compound	case	functional	remark	result
InGaZnO4 quenched into the amorphous state at 270 K ps⁻¹	O atom (bonded to 1 In and 2 Ga; to 2 In and 1 Ga without the defect; 3.05 Å from the defect) at interstitial H (charge -1; as H on metal; nearest metals In at 1.8 Å, Zn at 2.1 Å, In at 2.8 Å, Ga at 3.1 Å and Zn at 3.3 Å)	DFT-r2SCAN	such values missed their lab check; a learned potential made the glass; usually not the lowest form at this charge; includes a lasting rearrangement of the glass	¹⁷O QCC (C_Q) 5.05 MHz; η_Q 0.53
hydroxylated α-quartz SiO2(0001) (9.7 geminal OH/nm²)	surface O atom (bonded to H and Si, and to Al of the adsorbate; donating an H bond to O; level with the adsorbate-free surface's top heavy atom) beside intact adsorbed AlMe2(OiPr), coverage 0.70 per nm²	r2SCAN ΔSCF on r2SCAN+rVV10 geometries	its lab check passed, but had no case like this	E_B(O 1s) (adsorbate-free surface E_vac = 0, calibrated to one experimental line) 539.01 eV; O 1s BE shift from the substrate signal 1.00 eV; O 1s CLS in the initial-state approximation, relative to the substrate peak 0.85 eV; final-state relaxation term in BE(O 1s) − BE(substrate O 1s) 0.15 eV